DFT results

Q: What does r²SCAN+rVV10 give for TaPtGa (space group P63/mmc)?
A: The volume is 15.6 Å³ per atom.

Task: estimate the HSE12s result for MgPb2I6 (space group C2/m) (+3% uniaxial strain along [010], other dimensions held).
Answer: calculated smallest direct gap 3.360 eV

Task: estimate the PBEsol+D3 result for SrAsH (space group R3m).
Answer: lowest optical phonon at the zone centre (negative if imaginary) 126.8 cm⁻¹

Task: estimate the SCAN+rVV10 result for Ta4Cr3 (space group P6/mmm).
Answer: volume 14.9 Å³ per atom

Task: estimate the HSE06 result for Mg4Mn4Si3Ge (space group I4mm) (+1% uniaxial strain along [110]) (remark: not the ground state; doubtful).
Answer: energy relative to the unstrained cell 0.565 meV/atom and uniaxial stress, positive in tension 0.976 GPa

Q: What does r²SCAN give for HfV2Ga4 (space group I4/mmm)?
A: The volume is 15.1 Å³ per atom.

Task: estimate the MACE-MPA-0 (machine-learned potential) result for Cs2ThBr5I (space group I4mm).
Answer: formation energy -1.96 eV per atom

Q: What does GGA-PBEsol give for LaAu2Sn2 (space group I4/mmm) (remark: without LO-TO splitting)?
A: The highest zone-center phonon is 202 cm⁻¹.

Q: What does GGA-PBEsol give for Mg2BN2Br (space group C2/c)?
A: The calculated smallest direct gap is 3.733 eV.

Q: What does MACE-MPA-0+D3(BJ) (machine-learned potential) give for CsTiO6I (space group P312)?
A: The bulk modulus is 48 GPa.

Task: estimate the optB86b-vdW result for Ge2STe3 (space group Cm) (remark: doubtful: it includes the strain energy of another functional's geometry).
Answer: formation energy -0.03 eV per atom

Q: What does r²SCAN give for Ag3GaP2O8 (space group C2/m)?
A: The electron effective mass is 0.49 electron masses.